Simulation summary

Formula; Space group; Method; ΔEf [eV per atom]
Ni₃PtGe₄; Pmc2₁, #26; SevenNet-0 (machine-learned potential); -0.35